CaCu6Si2 (P4/mmm) was studied in HSE06 hybrid DFT, where its bulk elastic modulus equals 104 GPa.
NTe (No. 63) (started as P21/c) was studied in r2SCAN meta-GGA (remark: doubtful: it includes the strain energy of another functional's geometry), where its energy relative to the Cmcm phase equals 0.36 meV atom⁻¹.
CdCN2 (No. 166) was studied in HSE12, where its calculated minimum direct energy gap equals 4.059 eV.
Within DFT-LDA, SnGe3Se3Te (No. 6) (-1.2% biaxial strain in the (001) plane) (remark: doubtful) is found to have an average electron effective mass of 0.40 m0.